ωB97M-V/SMD//B3LYP-D4 run on second transition state in the aqueous oxidation of the Ga-As bond of GaCl2(H2O)-AsH2 (a cluster model of GaAs) by H2O2, 3 further explicit waters, etchant at 1 mol/L, multistep oxidation; at this point: Ga-As breaks finished: Ga-As Wiberg bond order (bond to the leaving group) = 0.28